DFT results

ordered Mg0.5Cd0.5O (space group #166) by r²SCAN → ρ 6.27 g/cm^3, decomposition energy (negative if stable) 59 meV atom⁻¹, E_coh per atom 4.17 eV atom⁻¹
ScSeI (space group #59) by vdW-DF-cx → ρ 4.63 g/cm^3, decomposition energy (negative if stable) 0 meV atom⁻¹
Na2SiO3 (space group #36) by r²SCAN → ρ 2.65 g/cm^3, decomposition energy (negative if stable) -46 meV atom⁻¹, E_coh per atom 5.11 eV atom⁻¹; vs measured: density = 2.61 g/cm³ (298 K)
Tl2CoPt3Se6 (space group P-3m1) by r²SCAN → ρ 9.63 g/cm^3, decomposition energy (negative if stable) 20 meV atom⁻¹, E_coh per atom 3.89 eV atom⁻¹, D(EF) 0.31 per eV per atom
IrRuP (space group #216) by GGA-PBEsol → ρ 12.88 g/cm^3, D(EF) 0.83 per eV per atom
Pt2AgS3 (space group #186) by r2SCAN+rVV10 → ρ 8.90 g/cm^3, E_coh per atom 4.50 eV atom⁻¹, D(EF) 0.024 per eV per atom
BaYSi4 (space group P6/mmm) by GGA-PBE → ρ 4.25 g/cm^3, decomposition energy (negative if stable) 60 meV atom⁻¹, E_coh per atom 4.49 eV atom⁻¹, D(EF) 0.51 per eV per atom
Zr(CN2)2 (space group Pbcn) by r2SCAN+D4 → ρ 2.65 g/cm^3, decomposition energy (negative if stable) 67 meV atom⁻¹
LiB (space group #166) by r²SCAN → ρ 1.29 g/cm^3, decomposition energy (negative if stable) 41 meV atom⁻¹, E_coh per atom 4.08 eV atom⁻¹, D(EF) 0.15 per eV per atom
CeRuGa2 (space group Cmcm) by r²SCAN → ρ 8.54 g/cm^3, E_coh per atom 4.65 eV atom⁻¹, D(EF) 0.506 per eV per atom
Li3N (space group #191) by r²SCAN → ρ 1.33 g/cm^3, decomposition energy (negative if stable) -252 meV atom⁻¹, E_coh per atom 2.83 eV atom⁻¹; vs measured: density = 1.28 g/cm³
LiRbS (space group #129) by r²SCAN → ρ 2.92 g/cm^3, decomposition energy (negative if stable) -29 meV atom⁻¹, E_coh per atom 3.15 eV atom⁻¹
Sc2Y3Si3 (space group #193) by r²SCAN → ρ 4.06 g/cm^3, decomposition energy (negative if stable) 3 meV atom⁻¹, E_coh per atom 5.09 eV atom⁻¹, D(EF) 0.59 per eV per atom
ScNaS2 (space group #141) by r²SCAN → ρ 2.80 g/cm^3, decomposition energy (negative if stable) 86 meV atom⁻¹, E_coh per atom 4.69 eV atom⁻¹
Al3VGe (space group #166) by r²SCAN → ρ 3.59 g/cm^3, E_coh per atom 3.93 eV atom⁻¹, D(EF) 0.12 per eV per atom
NbTi2Sc2C2N3 (space group #166) by GGA-PBEsol → ρ 5.48 g/cm^3, D(EF) 0.24 per eV per atom